We ran CCSD(T) with measured sublimation enthalpies on the reaction RhCp(CO)2(g) + 5 O2(g) → Rh(s) + 5 CO2(g) + 2 CO(g) + 5/2 H2(g) and found that its ΔH(298 K) of reaction is -21.15 eV.